When a neutral H interstitial in GeSi7 [R3m] (32-atom cell) is calculated with LDA, the maximum change in position of a host atom is 0.268 Å.
We ran PBE on the neutral B vacancy (VB) (site 2 of 4) in orthorhombic WFe2B3 [Amm2] (36-atom simulation cell) and found that its maximum change in position of a host atom is 0.058 Å.
We ran r2SCAN on neutral interstitial Sb (Sb_i) in orthorhombic ordered AlP0.4As0.4Sb0.2 [Imm2] (30-atom simulation cell) and found that its maximum change in position of a host atom is 1.102 Å.
When neutral Cu in an interstitial position (Cu_i) in cubic ordered KMg0.5Zn0.5F3 [Fm-3m] (30-atom simulation cell) is calculated with PBE, the maximum change in position of a host atom is 1.210 Å.
We ran PBEsol on a neutral As interstitial in InAlPAs [R3m] (under -1.5% of biaxial strain in the (0001) plane (on the ordered crystal's own axes), 28-atom cell) and found that its maximum change in position of a host atom is 1.157 Å.
When neutral H in an interstitial position (H_i) in hexagonal ordered In0.5Ga0.5S [P-6m2] (32-atom simulation cell) is calculated with PBE+D3(BJ), the maximum change in position of a host atom is 0.509 Å.
When the neutral O vacancy (VO) (site 4 of 6) in orthorhombic ordered Hf0.25Zr0.75O2 [Amm2] (24-atom simulation cell) is calculated with PBEsol, the maximum change in position of a host atom is 0.078 Å.
When neutral N in an interstitial position (N_i) in triclinic Cu2Al3 [P-1] (35-atom simulation cell) is calculated with PBEsol, the maximum change in position of a host atom is 0.309 Å.
When neutral O in an interstitial position (O_i) in trigonal Hf2ZrCN2 [P-3m1] (24-atom simulation cell) is calculated with r2SCAN, the maximum change in position of a host atom is 0.253 Å.
When neutral interstitial Y (Y_i) in monoclinic LaYTa2O8 [P2] (24-atom simulation cell) is calculated with PBE, the maximum change in position of a host atom is 0.486 Å.
When neutral Cu in an interstitial position (Cu_i) in tetragonal zirconium(IV) nitride [I41/amd] (28-atom simulation cell) is calculated with PBE, the maximum change in position of a host atom is 1.302 Å.
We ran PBE on a neutral As-on-Ga antisite (4-fold site) in GaAlNAs [P3m1] (32-atom cell) and found that its maximum change in position of a host atom is 0.825 Å.
We ran PBEsol on neutral interstitial C (C_i) in hexagonal Ge3C [P63mc] (32-atom simulation cell) and found that its maximum change in position of a host atom is 0.671 Å.
When the neutral Ti vacancy (VTi) in gamma-TiCu (32-atom simulation cell) is calculated with PBE, the maximum change in position of a host atom is 0.234 Å.
We ran PBEsol on the neutral N vacancy (VN) (site 1 of 2) in orthorhombic magnesium silicon nitride (32-atom simulation cell) and found that its maximum change in position of a host atom is 0.154 Å.
When the neutral P vacancy (VP) (4-fold site) in monoclinic niobium diphosphide [C2/m] (36-atom simulation cell) is calculated with PBEsol, the maximum change in position of a host atom is 0.200 Å.
We ran PBEsol on a neutral Cu interstitial in Sn5Si [P-3m1] (36-atom cell) and found that its maximum change in position of a host atom is 0.133 Å.
We ran PBE on neutral interstitial O (O_i) in wurtzite beryllium oxide [P63mc] (36-atom simulation cell, +2.4% equibiaxial strain parallel to (0001)) and found that its maximum change in position of a host atom is 0.692 Å.
When neutral H in an interstitial position (H_i) in rhombohedral ordered Cd0.5Zn0.5S [R3m] (28-atom simulation cell) is calculated with PBE, the maximum change in position of a host atom is 0.503 Å.
We ran PBE+D3(BJ) on a neutral Li interstitial in Se [P3121] (27-atom cell) and found that its maximum change in position of a host atom is 0.206 Å.
When neutral O in an interstitial position (O_i) in tetragonal Al2Pd3 [I4/mmm] (25-atom simulation cell) is calculated with r2SCAN, the maximum change in position of a host atom is 0.238 Å.
When a neutral Li interstitial in SnSiO4 [P2] (36-atom cell) is calculated with PBEsol, the maximum change in position of a host atom is 0.494 Å.
When neutral Li in an interstitial position (Li_i) in defect chalcopyrite cadmium indium telluride (35-atom simulation cell) is calculated with PBEsol, the maximum change in position of a host atom is 0.267 Å.
We ran PBEsol on neutral interstitial Se (Se_i) in monoclinic ordered Cd0.25Zn0.75S0.5Se0.5 [Cm] (32-atom supercell, +2.4% in-plane biaxial strain, (11-20)-oriented in the ordered crystal's frame) and found that its maximum change in position of a host atom is 1.707 Å.
We ran PBEsol on the neutral P vacancy (VP) (next to 1 P) in monoclinic ordered W0.5Mo0.5P1.5As0.5 [Cm] (36-atom simulation cell) and found that its maximum change in position of a host atom is 0.246 Å.
We ran PBEsol on neutral H in an interstitial position (H_i) in cubic ordered Si0.125Ge0.875 [P-43m] (32-atom simulation cell) and found that its maximum change in position of a host atom is 0.503 Å.
When neutral interstitial Ca (Ca_i) in orthorhombic ordered Sr0.8Ca0.2Cl2 [Immm] (30-atom simulation cell) is calculated with PBEsol, the maximum change in position of a host atom is 0.189 Å.
We ran PBEsol on a neutral O interstitial in AgInFe4O8 [I-4m2] (28-atom cell) and found that its maximum change in position of a host atom is 1.323 Å.
When neutral Cu in an interstitial position (Cu_i) in tetragonal platinum(II) sulfide (32-atom simulation cell, -1% equibiaxial strain parallel to (001)) is calculated with PBEsol, the maximum change in position of a host atom is 0.204 Å.
We ran r2SCAN on neutral F in an interstitial position (F_i) in B1 lead selenide (32-atom simulation cell) and found that its maximum change in position of a host atom is 0.277 Å.
We ran PBE on a neutral Si vacancy (site 2 of 2) in Si2CGe [Pmc21] (32-atom cell) and found that its maximum change in position of a host atom is 1.070 Å.
When neutral interstitial Ca (Ca_i) in tetragonal CaBe2Ge2 [P4/nmm] (30-atom simulation cell) is calculated with PBE, the maximum change in position of a host atom is 1.328 Å.